| Crystal | Symmetry | Functional | Average nearest-neighbor distance at the 5-coordinate Al site [Å] |
|---|---|---|---|
| monoclinic AlGa3N6Sc2 | Cm | PBE | 2.071 |
| monoclinic AlLaS8Ta2 | Cm | PBE | 2.352 |